First-principles data

Formula	Space group	System	Theory	Energy difference ΔE with respect to the unstrained lattice [meV per atom]	Average of the two in-plane principal stresses (tension taken as positive) [GPa]
TiSiO4	Cmmm	+2% biaxial strain parallel to (001), zero out-of-plane strain	MACE-MPA-0+D3(BJ) (machine-learned potential)	11.84	9.808